a free-standing (001) film of 6 cation layers cut from polar orthorhombic (Pca21) Hf0.5Zr0.5O2, polar axis c, Hf and Zr in alternate planes, with 1 HF taken up on each face per 26 Å² cell, faces named by its polarization as cut by r2SCAN on r2SCAN+rVV10 geometries (remark: not checked against measurements; the film left that phase as it relaxed, and what it became depends on the search; sensitive to the arrangement of H) -> vacuum-level shift on going from the negatively to the positively polarised face -0.36 eV
freestanding (011)-oriented ZrO₂ thin film 8 cation layers thick, cut from the ferroelectric orthorhombic Pca2_1 phase, polar axis c, with 1 × (O replaced by NH) on each face per 38 Å² cell by r2SCAN on r2SCAN+rVV10 geometries (remark: not checked against measurements; it may have no barrier to the lower form; sensitive to the arrangement of H; only metastable) -> vacuum-level shift on going from the negatively to the positively polarised face -1.07 eV